Task: estimate the r²SCAN on HSE06 geometries result for the nitrogen–carbon complex (N_C–C_Si) in 3C-SiC (3C polytype, charge 0, spin 1/2, about C3v symmetry, nucleus: C with 1 C at 1.56 Å and 3 Si at 1.91 to 1.94 Å, 1.56 Å from the atom with the most spin, mean of 3 alike) (remark: in a test radical the isotropic part was over 25% off the all-electron value).
Answer: isotropic ¹³C hyperfine coupling a -12.0 MHz and axial ¹³C hyperfine coupling b (A∥ = a + 2b) 0.65 MHz

Q: What does PBEsol on HSE06 geometries give for Na on C's site in C (Fd-3m) (charge -1, spin 1, about C2v symmetry, nucleus: C with 4 C at 1.52 to 1.54 Å, 3.65 Å from the atom with the most spin, mean of 6 alike) (remark: not a gapped ground state in this method)?
A: The isotropic ¹³C hyperfine coupling a is 3.92 MHz, the axial ¹³C hyperfine coupling b (A∥ = a + 2b) is 0.68 MHz and the net spin on the atom (in its Voronoi cell) is 0.009 electrons.